Formula	Symmetry	System	Method	Result
tantalum nickel silicide TaNiSi2	I4/mmm	at p = 7.5 GPa	PBEsol	a 3.591 Å; unit-cell edge length c 7.947 Å; ρ 9.588 g/cm^3; nearest-neighbor distance averaged over all atoms 2.539 Å; shortest Si–X distance (X in the first shell) 2.539 Å; distance from silicon to the furthest atom in its first coordination sphere 2.678 Å
SnGeS3Se	P1	+1.5% biaxial strain parallel to (001)	r²SCAN	a 5.923 Å; b-axis lattice constant 6.033 Å; unit-cell edge length c 6.249 Å; ρ 3.637 g/cm^3; nearest-neighbor distance averaged over all atoms 2.280 Å; shortest Se–X distance (X in the first shell) 2.356 Å
In2PAs	P-4m2	+2.4% biaxial strain parallel to (001)	PBEsol	a 4.333 Å; unit-cell edge length c 5.820 Å; ρ 5.098 g/cm^3; nearest-neighbor distance averaged over all atoms 2.596 Å; shortest As–X distance (X in the first shell) 2.638 Å; distance from arsenic to the furthest atom in its first coordination sphere 2.638 Å
magnesium manganese selenide Mg2MnSe3	C2/m	-	PBEsol	a 6.617 Å; b-axis lattice constant 11.47 Å; unit-cell edge length c 3.827 Å; ρ 4.768 g/cm^3; nearest-neighbor distance averaged over all atoms 2.689 Å; conventional unit cell angle β 125.3 °